Computed values

| Crystal | Space group | Case | Method | Remark | Result | experiment |
|---|---|---|---|---|---|---|
| YScTa2O8 | P2, #3 | - | r²SCAN | - | mean distance from Sc to its 6 nearest neighbours 2.152 Å; mean distance from Y to its 6 nearest neighbours 2.259 Å | - |
| Y2AlSnGe2 | C2/m, #12 | - | PET-MAD-S 1.6 (machine-learned potential) | - | shear modulus (Hill average) 40.69 GPa; Young's modulus (Hill average) 103.0 GPa; Poisson's ratio (Hill average) 0.265; longitudinal speed of sound in a polycrystal 4.640 km/s; transverse speed of sound in a polycrystal 2.622 km/s; elastic Debye temperature 310.3 K | - |
| anatase-type SnO2 | - | (100) facet, 8.0 Å thick film | HSE06@PBE | - | theoretical smallest direct gap 3.335 eV | bulk SnO2 (rutile, P42/mnm): band gap 3.5 eV |
| oP10-CrB4 | - | (010) facet, 5.4 Å thick film | r²SCAN | - | mean distance to the nearest neighbour 1.738 Å; distance between the film's outermost nuclei 4.604 Å; shortest distance between two atoms 1.612 Å | - |
| HfZrNiP | P21/m, #11 | - | PET-OMat-S (machine-learned potential) | - | shear modulus (Hill average) 87.76 GPa; Young's modulus (Hill average) 221.7 GPa; Poisson's ratio (Hill average) 0.263; longitudinal speed of sound in a polycrystal 5.489 km/s; transverse speed of sound in a polycrystal 3.112 km/s; elastic Debye temperature 404.9 K | - |
| In5GaTe6 | - | sheet | PBE | - | electron affinity 3.94 eV | - |
| WTaS4 | P-6m2, #187 | - | LDA | - | density of states within about 0.4 eV of the Fermi level 0.337 states/eV per atom | - |
| α-LiFeO2-type LiInO2 | - | Zn on the Li site, site fraction 1/8 | optB88-vdW | doubtful: it includes the strain energy of another functional's geometry | substitution energy 2.09 eV | - |
| AlVC2 | P63mc, #186 | - | PET-OMat-S (machine-learned potential) | - | volume 11.8 Å³/atom | - |
| KNa3Te2O6 | P-3, #147 | - | PBEsol | - | formation energy -1.51 eV/atom | - |
| Ge5Sn7 | Pmm2 | As substituting for Ge (site 4 of 5), 20% As | PBEsol | - | lattice constant a 4.362 Å; lattice constant b 4.542 Å; lattice constant c 18.08 Å; mean distance from the doped site to its 4 nearest neighbours 2.601 Å; change in volume per atom 0.837 % | - |
| MoNiSi | F-43m, #216 | (110) facet, 7.9 Å thick film | PBE | - | density of states within about 0.2 eV of the Fermi level 1.061 states/eV per atom; spin polarisation near the Fermi level 36.37 %; largest spin moment on one atom 0.591 μB | - |